Calculated properties

Compound  Space group  experimental value  Theory  Result
wurtzite-stannite Cu₂MgSiSe₄  -  density = 4.676 g/cm³ (orthorhombic, single crystal, calculated from X-ray cell)  r²SCAN  volumetric mass density 4.69 g/cm^3; energy above the lowest-energy combination of other phases 13 meV/atom; atomization energy per atom 3.68 eV per atom
Au3Hg7  Im-3m  -  r²SCAN  volumetric mass density 13.97 g/cm^3; energy above the lowest-energy combination of other phases 36 meV/atom; atomization energy per atom 1.33 eV per atom; electronic density of states at the Fermi level N(EF) 0.33 per eV per atom
Cd4TeS3  I-42m  -  r2SCAN+rVV10  volumetric mass density 5.14 g/cm^3; energy above the lowest-energy combination of other phases 23 meV/atom; atomization energy per atom 2.83 eV per atom
tetragonal Y₈Ge₅Sb  No. 82  -  r²SCAN  volumetric mass density 5.61 g/cm^3; energy above the lowest-energy combination of other phases 19 meV/atom; atomization energy per atom 4.95 eV per atom; electronic density of states at the Fermi level N(EF) 0.57 per eV per atom
orthorhombic Sr₂Sn intermetallic  No. 62  density = 4.29 g/cm³ (NiSiTi type, X-ray diffraction)  r2SCAN+rVV10  volumetric mass density 4.33 g/cm^3; energy above the lowest-energy combination of other phases -68 meV/atom; atomization energy per atom 3.22 eV per atom
gamma-Ga  No. 63  Ga (Cmce): cohesive energy = 2.81 eV per atom (0 K); Ga (alpha (A11), Cmce): density = 5.91 g/cm³  r²SCAN  volumetric mass density 6.35 g/cm^3; energy above the lowest-energy combination of other phases 82 meV/atom; atomization energy per atom 2.75 eV per atom; electronic density of states at the Fermi level N(EF) 0.30 per eV per atom
tetragonal ScAg₂In₄ intermetallic  No. 123  -  r²SCAN  volumetric mass density 7.73 g/cm^3; energy above the lowest-energy combination of other phases 20 meV/atom; atomization energy per atom 3.00 eV per atom; electronic density of states at the Fermi level N(EF) 0.34 per eV per atom
tetragonal actinium mercury oxide (Ac₂HgO₂)  No. 139  -  r²SCAN  volumetric mass density 9.15 g/cm^3; energy above the lowest-energy combination of other phases -29 meV/atom; atomization energy per atom 5.26 eV per atom; electronic density of states at the Fermi level N(EF) 0.47 per eV per atom